Crystal; Space group; Theory; Volume [Å³/atom]
TaBaSe₂; No. 187; DFT (PBEsol); 26.1
SnGe₂Se₂Te; No. 156; DFT (PBE); 26.6